According to r2SCAN, rhombohedral CaYB2S6 [R-3] has a density of 2.496 g/cm³, a mean distance to the nearest neighbour of 2.004 Å, a lattice constant a of 6.159 Å, a lattice constant c of 20.84 Å and a mean distance from the S site to its first shell of neighbours of 1.807 Å.